DFT results

Within transition-state theory on optB88-vdW//r2SCAN+rVV10, the reaction [C6H5N]H* + LaCp3 → [C6H5N]La(C5H5)2* + CpH (LaCp3 = tris(cyclopentadienyl)lanthanum) at a full inhibitor layer of aniline (bound by aniline + OH* → C6H6N* + H2O; 4.2 per nm²), less one molecule per cell, on a-HfO$_2$ (6.7 OH/nm²) (10 Pa gas pressure, 1.19 nm² cell) (remark: not checked against measurements; one patch of a glass that a learned potential made; with estimated vibrations) is found to have a log10(r$_{net}$ / s⁻¹) per site at 150 °C, competing reactions neglected of -9.1, a log10(r$_{net}$ / s⁻¹) per site at 250 °C, competing reactions neglected of -7.7 and a log10(r$_{net}$ / s⁻¹) per site at 350 °C, competing reactions neglected of -6.9.